Simulation summary

Cs3TeO3F3 in R3, Cl substituting for F, 1 in 9 by MS-B86bl (remark: doubtful: it includes the strain energy of another functional's geometry) => substitution energy E_sub 1.83 eV
Pt4Cu(10-11) surface in R-3m, t_film = 4.7 Å by r2SCAN (remark: doubtful: the cells may differ in a second way, such as a distortion that only some of them made, so their differences needn't come from the stated change) => density of electronic states g(E) within roughly 0.2 eV on either side of the Fermi level 1.244 states/eV per atom